DFT results

Task: estimate the AM05 result for trigonal CuAgCl2 (space group No. 156) (ε_biax = +2.4% in the (0001) plane).
Answer: electron effective mass 0.27 m_e

Q: What does DFT (r2SCAN) give for Na2MnF6 (space group Fm-3m)?
A: The electron effective mass is 1.93 m_e.

Task: estimate the DFT (PBE) result for InGa3N4 (space group Amm2).
Answer: electron effective mass 0.09 m_e

Q: What does DFT (PBE) give for high quartz (silica) (biaxially strained by +2% in the (0001) plane, cell otherwise fixed)?
A: The electron effective mass is 0.51 m_e.
Measurements on SiO2 (amorphous) find an electron mass of 0.5 m_e (film, tunnelling effective mass, thermally grown thin oxide, Fowler-Nordheim tunnelling).

Task: estimate the DFT (r2SCAN) result for monoclinic RbH2PO3Te (space group No. 8).
Answer: electron effective mass 0.74 m_e

Task: estimate the WC result for trigonal MgBaNa2PNO8 (space group No. 143).
Answer: electron effective mass 0.61 m_e

Task: estimate the DFT (PBE) result for rhombohedral GaIn3O6 (space group No. 146).
Answer: electron effective mass 0.16 m_e

Task: estimate the rev-vdW-DF2 result for tetragonal Sn3CdO4 (space group No. 99) (with the lattice vectors of MgSn3O4) (remark: doubtful: the gap is so narrow that the bands may be inverted).
Answer: electron effective mass 0.86 m_e

Q: What does DFT (r2SCAN) give for orthorhombic Zn3SSe2 (space group No. 36) (ε_biax = -1.5% in the (100) plane)?
A: The electron effective mass is 0.15 m_e.

Task: estimate the PBE+D3(BJ) result for orthorhombic In2O2ClBr (space group No. 25).
Answer: electron effective mass 0.29 m_e

Task: estimate the DFT (PBEsol) result for LuBiAl2O6 (space group R3) (+2.4% biaxial strain in the (0001) plane).
Answer: electron effective mass 0.43 m_e

Task: estimate the DFT (PBEsol) result for tetragonal TiHfSr2O6 (space group No. 123) (ε_biax = -0.5% in the (100) plane).
Answer: electron effective mass 0.61 m_e

Task: estimate the DFT (PBE) result for orthorhombic HfSi2O6 (space group No. 21).
Answer: electron effective mass 0.58 m_e

Q: What does DFT (PBEsol) give for orthorhombic Al2GaB2As5 (space group No. 44) (-1% strain applied along the [100] axis) (remark: doubtful: the gap is so narrow that the bands may be inverted)?
A: The electron effective mass is 0.36 m_e.

Q: What does GLLB-SC give for tetragonal BaSrTi2O6 (BST50) (space group No. 107) (ε_biax = +2.4% in the (001) plane)?
A: The electron effective mass is 0.81 m_e.

Task: estimate the DFT (PBE) result for monoclinic ZrPbCu2S4 (space group No. 6) (remark: doubtful: the gap is so narrow that the bands may be inverted).
Answer: electron effective mass 0.91 m_e

Q: What does AM05 give for monoclinic SnSi2O6 (space group No. 5) (at a pressure of 8 GPa)?
A: The electron effective mass is 0.52 m_e.

Q: What does DFT (PBE) give for an ultrathin sheet of BiLiBr4 (+1% in-plane biaxial strain)?
A: The electron effective mass is 0.45 m_e.

Q: What does mBJ give for orthorhombic GaInHgTe4 (space group No. 39) (remark: doubtful)?
A: The electron effective mass is 0.14 m_e.

Q: What does DFT (PBE) give for trigonal Zn2STe (space group No. 156) (+2.25% shear, axes [1-100] and [11-20])?
A: The electron effective mass is 0.10 m_e.

Q: What does PBE+D3(BJ) give for orthorhombic MoW3Se8 (space group No. 44) (ε_biax = +1% in the (001) plane) (remark: doubtful)?
A: The electron effective mass is 0.50 m_e.

Task: estimate the DFT (PBE) result for cubic calcium hafnate.
Answer: electron effective mass 0.51 m_e

Task: estimate the DFT (PBEsol) result for monoclinic Zn5MgO6 (space group No. 8) (-3% strain applied along the [100] axis).
Answer: electron effective mass 0.18 m_e

Q: What does PBE+D3(BJ) give for rhombohedral InBPAs (space group No. 160) (remark: doubtful: the gap is so narrow that the bands may be inverted)?
A: The electron effective mass is 0.06 m_e.

Q: What does DFT (PBE) give for monoclinic Pb2CdMgO4 (space group No. 6) (+1.8% shear, axes [001] and [010])?
A: The electron effective mass is 0.60 m_e.

Q: What does revPBE give for CdZnTe2 (space group P3m1)?
A: The electron effective mass is 0.09 m_e.

Q: What does rev-vdW-DF2 give for a sheet of WMoO6 (+1.5% uniaxial strain along a shortest lattice vector)?
A: The electron effective mass is 0.45 m_e.

Q: What does GFN1-xTB (tight binding) give for monoclinic Si5GeN8 (space group No. 6) (ε_biax = +2% in the (001) plane)?
A: The electron effective mass is 0.98 m_e.

Task: estimate the DFT (r2SCAN) result for tetragonal WTeMo2O12 (space group No. 75) (biaxially strained by -2.25% in the (100) plane, cell otherwise fixed) (remark: doubtful).
Answer: electron effective mass 0.26 m_e

Q: What does DFT-LDA give for monoclinic TiZr3O6Se2 (space group No. 6) (remark: doubtful)?
A: The electron effective mass is 2.24 m_e.

Q: What does DFT (PBE) give for rhombohedral FeBi2ScO6 (space group No. 146) (biaxially strained by +2% in the (0001) plane, cell otherwise fixed) (remark: doubtful)?
A: The electron effective mass is 3.58 m_e.

Task: estimate the DFT (PBE) result for monoclinic GaTlCaN2 (space group No. 8).
Answer: electron effective mass 0.12 m_e